## bare Ru(0001), band of the in-plane vibration of H bonded to three Ru (the higher in wavenumber of 2 such; one mode per cell) at the reacting site after the step N2H4 → NHNH2* + H* (N2H4 dissociates at a bond to H), 1.0 nm² cell
rev-vdW-DF2 results
remark: not checked against measurements; the product may have lower forms
IR intensity per cell with the field normal to the surface: 0.0 km/mol

## (101) surface of α-cristobalite SiO2 with 4.9 Q³ silanols/nm², band of the Hf-Cl stretch of Cl bonded to Hf (mixed with the skeletal bend at Ge bonded to four O; the lower in wavenumber of 2 such; one mode per cell) at the reacting site after the step Ge-O-H* + HfCl4 → Ge-O-HfCl3* + HCl (earlier: GeCl4 binds at O-H and loses Cl as HCl, then H2O replaces the grafted group's Cl with OH, releasing HCl (three times)), cell area 1.6 nm²
r2SCAN+rVV10 results
remark: not checked against measurements; the product may have lower forms; less sure, as it couples to atoms that were held
IR intensity per cell with the field normal to the surface: 13 km/mol

## β-Si3N4(0001) with surface densities of 6.0 nm⁻² for NH2 and 6.0 nm⁻² for NH, band of the C-C stretch of CH3 bonded to C (mixed with the rock of CH3 bonded to C; skeletal bend at C bonded to three C and N; the highest in wavenumber of 3 such; 4 modes per cell) at the reacting site after the step N-H* + Mo(NtBu)2(NMe2)2 → N-Mo(NtBu)2(NMe2)* + HNMe2, cell area 1.5 nm²
rev-vdW-DF2 results
remark: not checked against measurements; the product may have lower forms
IR intensity per cell with the field normal to the surface: 8.7 km/mol

## hydrogen-terminated diamond (111) surface with one H on each surface C, band of the bend of CH bonded to three C (mixed with the umbrella of CH3 bonded to Si; 7 modes per cell) at the reacting site after the step C-H* + SiMe3(NMe2) → C-SiMe3* + HNMe2, cell area 0.9 nm²
rev-vdW-DF2 results
remark: not checked against measurements; the product may have lower forms
IR intensity per cell with the field normal to the surface: 10 km/mol

## adsorbate-free Si(111)-2×2 surface with adatoms, band of the Si-C stretch of CH3 bonded to Si (mixed with the wag of SiH2 bonded to C and Si; one mode per cell) at the reacting site after the step SiH3CH3(g) → SiH2CH3* + H* (at an adatom and the nearest rest atom (bare Si and bare Si)), cell area 1.5 nm²
rev-vdW-DF2 results
remark: not checked against measurements; the product may have lower forms
IR intensity per cell with the field normal to the surface: 11 km/mol

## amorphous InGaZnO4 with 6.9 OH per nm², band of the O-H stretch of OH bonded to Ga (the lower in wavenumber of 2 such; one mode per cell) at the reacting site after the step O-GaMe2* + H2O → O-GaMe(OH)* + CH4 (earlier: GaMe3 binds at O-H and loses Me as CH4), 1.2 nm² cell
GGA-PBEsol results
remark: not checked against measurements; one small patch, and a learned potential made the glass; the product may have lower forms
IR intensity per cell with the field normal to the surface: 7.3 km/mol

## hydroxylated wurtzite ZnO(0001) surface at a bridging OH coverage of 5.6 nm⁻², band of the O-H stretch of OH bonded to three Zn (3 modes per cell) at the reacting site before the step O-H* + HfCl4 → O-HfCl3* + HCl, cell area 1.1 nm²
rev-vdW-DF2 results
remark: not checked against measurements; the slab has an unscreened polarization field
IR intensity per cell with the field normal to the surface: 2.5 km/mol

## bare Mo(110), band of the symmetric stretch of H bonded to Mo and Si (mixed with the antisymmetric stretch of H bonded to Mo and Si; 2 modes per cell) at the reacting site after the step SiH2Cl2 → SiH2Cl* + Cl*, 1.1 nm² cell
rev-vdW-DF2 results
remark: not checked against measurements; the product may have lower forms
IR intensity per cell with the field normal to the surface: 31 km/mol

## hydroxylated m-HfO2(-111) with 2.3 terminal and 2.3 bridging OH groups per nm², band of the C-C stretch of CH3 bonded to C (mixed with the rock of CH3 bonded to C; bend of CH bonded to two C and Ru; the lower in wavenumber of 2 such; one mode per cell) at the reacting site after the step O-H* + Ru(EtCp)(dmpd) → O-Ru(EtCp)* + Hdmpd (dmpd = 2,4-dimethylpentadienyl), cell area 1.3 nm²
rev-vdW-DF2 results
remark: not checked against measurements; the product may have lower forms
IR intensity per cell with the field normal to the surface: 0.0 km/mol

## hydroxylated α-Al2O3(0001), with 15.3 bridging OH per nm², band of the O-H stretch of weakly hydrogen-bonded OH bonded to two Al (the higher in wavenumber of 2 such; one mode per cell) at the reacting site before the step O-SiMe3* + ZnEt2 → O-ZnEt* + SiMe3Et (earlier: SiMe3(NMe2) binds at O-H and loses NMe2 as HNMe2), 1.4 nm² cell
r2SCAN+rVV10 results
remark: not checked against measurements
IR intensity per cell with the field normal to the surface: 57 km/mol

## SH/H-terminated Ge(100)-(2×1) (one of each per dimer, all SH on the same side of the dimer row), band of the bend of SH bonded to Ge and Hf (the higher in wavenumber of 2 such; one mode per cell) at the reacting site after the step S-H* + HfCl4 → S-HfCl3* + HCl, cell area 1.3 nm²
rev-vdW-DF2 results
remark: not checked against measurements; the product may have lower forms
IR intensity per cell with the field normal to the surface: 0.0 km/mol